Computed values

r2SCAN predicts that Al2B3N5 (Imm2) (+2% biaxial strain in the (001) plane) has a longest Al–X distance (X = first-shell neighbor) of 1.880 Å and a relative change in the (001) interplanar spacing of -1.377 %. PET-OMAD-S (machine-learned potential) gives triclinic In2CdTeSSe2 (P1, #1) a formation enthalpy of -0.49 eV/atom.